DFT results

Task: estimate the r²SCAN result for TiNb<sub>2</sub>Si<sub>2</sub> (P4/mbm, No. 127).
Answer: mean net atomic charge of Ti from Bader analysis 1.20 e, mean net atomic charge of Nb from Bader analysis 0.68 e and mean net atomic charge of Si from Bader analysis -1.28 e

Q: What does r²SCAN+rVV10 give for NaInGeSe4 (I-4)?
A: The mean net atomic charge of Na from Bader analysis is 0.86 e, the mean net atomic charge of In from Bader analysis is 1.11 e, the mean net atomic charge of Ge from Bader analysis is 1.05 e and the mean net atomic charge of Se from Bader analysis is -0.75 e.

Task: estimate the r²SCAN result for Zr4Co2AsP (Pm).
Answer: mean net atomic charge of Zr from Bader analysis 1.48 e, mean net atomic charge of Co from Bader analysis -1.36 e, mean net atomic charge of As from Bader analysis -1.53 e and mean net atomic charge of P from Bader analysis -1.66 e

Task: estimate the r²SCAN+rVV10 result for LaScTe<sub>2</sub> (R-3m, No. 166).
Answer: mean net atomic charge of La from Bader analysis 1.42 e, mean net atomic charge of Sc from Bader analysis 1.54 e and mean net atomic charge of Te from Bader analysis -1.48 e

Q: What does r²SCAN give for Au<sub>7</sub>In<sub>2</sub>Bi (Cmmm, No. 65)?
A: The mean net atomic charge of Au from Bader analysis is -0.33 e, the mean net atomic charge of In from Bader analysis is 0.79 e and the mean net atomic charge of Bi from Bader analysis is 0.71 e.

Task: estimate the r²SCAN+rVV10 result for Cu<sub>2</sub>CdGeTe<sub>3</sub>Se (Cm, No. 8).
Answer: mean net atomic charge of Cu from Bader analysis 0.26 e, mean net atomic charge of Cd from Bader analysis 0.63 e, mean net atomic charge of Ge from Bader analysis 0.55 e, mean net atomic charge of Te from Bader analysis -0.35 e and mean net atomic charge of Se from Bader analysis -0.65 e

Q: What does r²SCAN+rVV10 give for In<sub>3</sub>Se<sub>4</sub> (C2/m, No. 12)?
A: The mean net atomic charge of In from Bader analysis is 1.12 e and the mean net atomic charge of Se from Bader analysis is -0.84 e.

Q: What does r²SCAN give for YMnCoC<sub>2</sub> (I-4m2, No. 119)?
A: The mean net atomic charge of Y from Bader analysis is 1.73 e, the mean net atomic charge of Mn from Bader analysis is 0.75 e, the mean net atomic charge of Co from Bader analysis is 0.27 e and the mean net atomic charge of C from Bader analysis is -1.37 e.

Task: estimate the r²SCAN+rVV10 result for Gd<sub>2</sub>(C<sub>3</sub>H<sub>2</sub>O<sub>6</sub>)<sub>3</sub>·6H<sub>2</sub>O (R32, No. 155).
Answer: mean net atomic charge of Gd from Bader analysis 2.32 e, mean net atomic charge of H from Bader analysis 0.65 e, mean net atomic charge of C from Bader analysis 1.55 e and mean net atomic charge of O from Bader analysis -1.26 e

Q: What does r²SCAN give for SrLa<sub>5</sub>Sn<sub>3</sub> (P6<sub>3</sub>/mcm, No. 193)?
A: The mean net atomic charge of Sr from Bader analysis is 1.16 e, the mean net atomic charge of La from Bader analysis is 0.95 e and the mean net atomic charge of Sn from Bader analysis is -1.97 e.

Task: estimate the r²SCAN result for Pd<sub>8</sub>Zn<sub>2</sub>In (Immm, No. 71).
Answer: mean net atomic charge of Pd from Bader analysis -0.23 e, mean net atomic charge of Zn from Bader analysis 0.51 e and mean net atomic charge of In from Bader analysis 0.85 e

Task: estimate the r²SCAN+rVV10 result for Cs<sub>2</sub>PbSe<sub>2</sub>S (C2/m, No. 12).
Answer: mean net atomic charge of Cs from Bader analysis 0.81 e, mean net atomic charge of Pb from Bader analysis 1.03 e, mean net atomic charge of Se from Bader analysis -0.88 e and mean net atomic charge of S from Bader analysis -0.89 e

Q: What does r²SCAN+rVV10 give for InOBr (Pmmn, No. 59)?
A: The mean net atomic charge of In from Bader analysis is 1.83 e, the mean net atomic charge of O from Bader analysis is -1.30 e and the mean net atomic charge of Br from Bader analysis is -0.53 e.

Task: estimate the r²SCAN+rVV10 result for K<sub>3</sub>Sm<sub>2</sub>SbTe<sub>6</sub> (C2/m, No. 12).
Answer: mean net atomic charge of K from Bader analysis 0.79 e, mean net atomic charge of Sm from Bader analysis 1.77 e, mean net atomic charge of Sb from Bader analysis 0.77 e and mean net atomic charge of Te from Bader analysis -1.11 e

Task: estimate the r²SCAN result for Ca<sub>4</sub>AuInPb<sub>2</sub> (R-3m, No. 166).
Answer: mean net atomic charge of Ca from Bader analysis 1.35 e, mean net atomic charge of Au from Bader analysis -1.49 e, mean net atomic charge of In from Bader analysis -0.77 e and mean net atomic charge of Pb from Bader analysis -1.56 e

Q: What does r²SCAN give for Cu<sub>3</sub>AsO<sub>6</sub> (P-1, No. 2)?
A: The mean net atomic charge of Cu from Bader analysis is 1.31 e, the mean net atomic charge of As from Bader analysis is 2.85 e and the mean net atomic charge of O from Bader analysis is -1.13 e.

Task: estimate the r²SCAN result for Rb2AlH2F3 (Cmmm).
Answer: mean net atomic charge of Rb from Bader analysis 0.88 e, mean net atomic charge of Al from Bader analysis 2.54 e, mean net atomic charge of H from Bader analysis -0.78 e and mean net atomic charge of F from Bader analysis -0.92 e

Task: estimate the r²SCAN+rVV10 result for BaS<sub>3</sub> (Aea2, No. 41).
Answer: mean net atomic charge of Ba from Bader analysis 1.51 e and mean net atomic charge of S from Bader analysis -0.50 e

Task: estimate the r²SCAN+rVV10 result for Cs2PbAs2S6 (P-3m1).
Answer: mean net atomic charge of Cs from Bader analysis 0.82 e, mean net atomic charge of Pb from Bader analysis 1.30 e, mean net atomic charge of As from Bader analysis 0.82 e and mean net atomic charge of S from Bader analysis -0.76 e

Q: What does r²SCAN+rVV10 give for Rb<sub>4</sub>AgI<sub>2</sub>Br (P2/m, No. 10)?
A: The mean net atomic charge of Rb from Bader analysis is 0.81 e, the mean net atomic charge of Ag from Bader analysis is -0.73 e, the mean net atomic charge of I from Bader analysis is -0.82 e and the mean net atomic charge of Br from Bader analysis is -0.85 e.

Task: estimate the r²SCAN+rVV10 result for Ba2Pa(SH)S4 (Cmc21).
Answer: mean net atomic charge of Ba from Bader analysis 1.49 e, mean net atomic charge of Pa from Bader analysis 2.32 e, mean net atomic charge of H from Bader analysis 0.01 e and mean net atomic charge of S from Bader analysis -1.06 e

Q: What does r²SCAN give for CaCuZnSn2 (I-4m2)?
A: The mean net atomic charge of Ca from Bader analysis is 1.42 e, the mean net atomic charge of Cu from Bader analysis is -0.22 e, the mean net atomic charge of Zn from Bader analysis is 0.03 e and the mean net atomic charge of Sn from Bader analysis is -0.61 e.

Q: What does r²SCAN give for Ce<sub>2</sub>NiIr (P2<sub>1</sub>/m, No. 11)?
A: The mean net atomic charge of Ce from Bader analysis is 1.27 e, the mean net atomic charge of Ni from Bader analysis is -0.90 e and the mean net atomic charge of Ir from Bader analysis is -1.64 e.

Task: estimate the r²SCAN result for NiZn<sub>3</sub> (I4/mmm, No. 139).
Answer: mean net atomic charge of Ni from Bader analysis -0.30 e and mean net atomic charge of Zn from Bader analysis 0.10 e

Q: What does r²SCAN give for Ba<sub>12</sub>MgAu<sub>6</sub> (Im-3, No. 204)?
A: The mean net atomic charge of Ba from Bader analysis is 0.94 e, the mean net atomic charge of Mg from Bader analysis is -1.62 e and the mean net atomic charge of Au from Bader analysis is -1.48 e.

Task: estimate the r²SCAN+rVV10 result for AuLa4Te3 (Cmmm).
Answer: mean net atomic charge of La from Bader analysis 1.54 e, mean net atomic charge of Au from Bader analysis -1.91 e and mean net atomic charge of Te from Bader analysis -1.41 e

Q: What does r²SCAN give for NiZnSn (P4/nmm)?
A: The mean net atomic charge of Ni from Bader analysis is -0.35 e, the mean net atomic charge of Zn from Bader analysis is 0.14 e and the mean net atomic charge of Sn from Bader analysis is 0.21 e.

Q: What does r²SCAN give for Y<sub>2</sub>SiO<sub>4</sub>(CO<sub>3</sub>) (P-1, No. 2)?
A: The mean net atomic charge of Y from Bader analysis is 2.33 e, the mean net atomic charge of Si from Bader analysis is 3.31 e, the mean net atomic charge of C from Bader analysis is 2.40 e and the mean net atomic charge of O from Bader analysis is -1.48 e.

Q: What does r²SCAN give for BaMgSbF7 (P21/c)?
A: The mean net atomic charge of Ba from Bader analysis is 1.76 e, the mean net atomic charge of Mg from Bader analysis is 1.79 e, the mean net atomic charge of Sb from Bader analysis is 2.26 e and the mean net atomic charge of F from Bader analysis is -0.83 e.

Q: What does r²SCAN give for Zr<sub>10</sub>CoBi<sub>6</sub> (P-31m, No. 162)?
A: The mean net atomic charge of Zr from Bader analysis is 1.09 e, the mean net atomic charge of Co from Bader analysis is -1.99 e and the mean net atomic charge of Bi from Bader analysis is -1.49 e.

Q: What does r²SCAN give for SrLaAlO<sub>4</sub> (I4mm, No. 107)?
A: The mean net atomic charge of Sr from Bader analysis is 1.57 e, the mean net atomic charge of La from Bader analysis is 2.10 e, the mean net atomic charge of Al from Bader analysis is 2.58 e and the mean net atomic charge of O from Bader analysis is -1.56 e.

Q: What does r²SCAN give for TaNi<sub>14</sub>Sn (P4/mmm, No. 123)?
A: The mean net atomic charge of Ta from Bader analysis is 1.30 e, the mean net atomic charge of Ni from Bader analysis is -0.14 e and the mean net atomic charge of Sn from Bader analysis is 0.62 e.